First-principles data

finite-field PBEsol run on SiO2(101) (α-cristobalite, 4.9 single silanols/nm²), those unreacted O-H bonds that were held in place (2 per cell) around the step Al-O-H* + HfCl4 → Al-O-HfCl3* + HCl (earlier: AlMe3 monomer binds at O-H and loses Me as CH4, then H2O replaces the grafted group's Me with OH, releasing CH4 (twice)), cell area 1.6 nm² (remark: not checked against measurements; each bond is taken as a local mode) finished: summed infrared intensity of their stretches (before the step, field normal to the surface) = 295 km/mol
r2SCAN+rVV10 run on amorphous ZnSnO3 network, reaction Zn-O + H2O → Zn-OH + H-O of one molecule with one Zn-O bond, one 2.06 Å bond taken as typical, Zn (attacked, 5 O neighbours) and O (leaving, 2 Sn and 2 Zn neighbours at 104°, 109° and 110° to the bond), once reacted (remark: a learned potential made the glass; other bonds change too) finished: distance from the attacked Zn to the leaving O = 2.61 Å, distance from the attacked Zn to the molecule's O = 2.00 Å, distance from the molecule's O to the transferred H = 3.69 Å, distance from the leaving O to the transferred H = 0.98 Å
DFT (r2SCAN) run on amorphous indium gallium oxide with an atomic In:Ga ratio of 3:1, O atom (bonded to 3 In; 2.70 Å from the defect) at an O vacancy holding one H (charge -1; as H on metal; the missing O was bonded to 4 In; nearest metals In at 1.7 Å, In at 2.3 Å, In at 2.4 Å, In at 2.7 Å and In at 3.2 Å) (remark: not checked against measurements; a learned potential made the glass; it may ionize in a larger cell; metals trap two of the electrons, and in HSE06 such forms are almost never as stable as charge +1; without the cell's charged background, about 0.2 eV higher per unit of positive charge; with the core hole its sign may differ) finished: initial-state O 1s binding-energy shift (relative to its element's mean in the defect-free film) = -0.34 eV, initial-state O 1s binding-energy shift (relative to the same atom without the defect) = 0.11 eV
hybrid DFT (HSE06) run on tetragonal SrTiO3 (I4/mcm), Pt on Ti's site, net spin 0 μB at charge 0 and 1 μB at charge -1 (remark: depends on the cell's size; may include a distortion of the host itself; from an extrapolated curve; such values missed their lab check) finished: relaxation energy (charge -1, from the geometry of charge 0) = 1.33 eV, Huang Rhys factor (charge -1, from the geometry of charge 0) = 35